Computed values

1. Si-rich a-SiN:H with 13 at.% H (Si52N56H16 model), reaction Si-H + HCl → Si-Cl + H2 of one molecule with one Si-H bond, at one 1.49 Å bond picked as typical, with the attacked Si bonded to 1 H, 1 N and 2 Si, and the leaving H to 1 Si: r2SCAN+rVV10 (remark: the glass is a bond-switching model) ΔZPE of the pre-reaction complex (vs. free molecule + bare glass) 0.06 eV, ZPE correction to the TS energy (relative to the gas-phase molecule and the empty glass) 0.02 eV, zero-point contribution to the reaction energy (referenced to the isolated molecule and the empty glass, by-product in the gas phase) -0.09 eV
2. InGaZnO4 glass, reaction Zn-O + CH3OH → Zn-OCH3 + H-O of one molecule with one Zn-O bond, at one 1.99 Å bond picked as typical, with the attacked Zn bonded to 5 O, and the leaving O to 3 Zn and 1 Ga at angles of 101°, 105° and 132° to the bond: r2SCAN+rVV10 (remark: a learned potential made the glass; other bonds change too) ΔZPE of the pre-reaction complex (vs. free molecule + bare glass) 0.11 eV, zero-point energy correction to the reaction energy (relative to the free gas and the empty glass) 0.08 eV
3. amorphous Ta2O5, reaction Ta-O + HBr → Ta-Br + H-O of one molecule with one Ta-O bond, at one 1.9 Å bond picked for a low transition state and for a low product, with the attacked Ta bonded to 5 O, and the leaving O to 2 Ta at an angle of 147° to the bond: r2SCAN+rVV10 (remark: a learned potential made the glass) ΔZPE of the pre-reaction complex (vs. free molecule + bare glass) 0.07 eV